* O5 Ru1 Sr2 Zn1 in Cmc2₁: r2SCAN magnetic moment 0.00 μB/atom
* Ba1 Fe1 La1 O4 in Pnma: r²SCAN+U magnetic moment 0.00 μB/atom
* B6 Ba8 Eu1 N12 in Pm3̄m: r2SCAN magnetic moment 0.26 μB/atom
* RbW3Cl9 in P-3: r²SCAN+U magnetic moment 0.00 μB/atom